At the PBE+D3(BJ) level, BiIn₃SeTe₅ in Cm shows a formation enthalpy of -0.2 eV per atom.
According to PBEsol, HfTaO4 in P21/c (remark: doubtful: it includes the strain energy of another functional's geometry) has a formation enthalpy of -3.1 eV per atom.
According to PBEsol, Ge₃SSe₅ in P3m1 (remark: doubtful: it includes the strain energy of another functional's geometry) has a formation enthalpy of -0.2 eV per atom.
According to LDA, FeSi-type ruthenium monosilicide has a formation enthalpy of -0.7 eV per atom. As measured, RuSi (phase not stated) has a formation enthalpy of -15.9 kcal/mol (298 K).